Computed values

I2O5 in No. 14 was studied in diffusion Monte Carlo on cohesion (with LDA's fixed nodes), where its cohesive energy by diffusion Monte Carlo equals 2.40 eV per atom.
Within diffusion Monte Carlo on cohesion (with LDA's fixed nodes), HF in Cmcm is found to have a cohesive energy by diffusion Monte Carlo of 3.25 eV per atom.
Within diffusion Monte Carlo on cohesion (with LDA's fixed nodes), alpha-NaN3 is found to have a cohesive energy by diffusion Monte Carlo of 3.85 eV per atom.
Within diffusion Monte Carlo on cohesion (with LDA's fixed nodes), BaCu2O4 in No. 69 is found to have a cohesive energy by diffusion Monte Carlo of 3.88 eV per atom.
Within diffusion Monte Carlo on cohesion (with LDA's fixed nodes), Y(NH2)Te in Pnma is found to have a cohesive energy by diffusion Monte Carlo of 4.34 eV per atom.
Be3AsP in No. 24 was studied in diffusion Monte Carlo on cohesion (with LDA's fixed nodes), where its cohesive energy by diffusion Monte Carlo equals 3.51 eV per atom.
Na2GaAlC2 in No. 115 was studied in diffusion Monte Carlo on cohesion (with LDA's fixed nodes), where its cohesive energy by diffusion Monte Carlo equals 3.69 eV per atom.
H2SO4 in No. 15 was studied in diffusion Monte Carlo on cohesion (with LDA's fixed nodes), where its cohesive energy by diffusion Monte Carlo equals 3.86 eV per atom.
Within diffusion Monte Carlo on cohesion (with LDA's fixed nodes), Mg3P2 in Ia-3 is found to have a cohesive energy by diffusion Monte Carlo of 3.10 eV per atom.
Within diffusion Monte Carlo on cohesion (with LDA's fixed nodes), anti-bixbyite Be3P2 is found to have a cohesive energy by diffusion Monte Carlo of 3.64 eV per atom.
Within diffusion Monte Carlo on cohesion (with LDA's fixed nodes), LaO2H in No. 140 is found to have a cohesive energy by diffusion Monte Carlo of 5.63 eV per atom.
Within diffusion Monte Carlo on cohesion (with LDA's fixed nodes), two-layer pseudowollastonite (CaSiO3) in C2/c is found to have a cohesive energy by diffusion Monte Carlo of 6.26 eV per atom.
Within diffusion Monte Carlo on cohesion (with LDA's fixed nodes), CaC2 in No. 139 is found to have a cohesive energy by diffusion Monte Carlo of 5.86 eV per atom.
Within diffusion Monte Carlo on cohesion (with LDA's fixed nodes), MgBe2P2 in No. 164 is found to have a cohesive energy by diffusion Monte Carlo of 3.54 eV per atom.
LiMgN in No. 62 was studied in diffusion Monte Carlo on cohesion (with LDA's fixed nodes), where its cohesive energy by diffusion Monte Carlo equals 3.44 eV per atom.
Within diffusion Monte Carlo on cohesion (with LDA's fixed nodes), ClOF3 in No. 14 is found to have a cohesive energy by diffusion Monte Carlo of 1.59 eV per atom.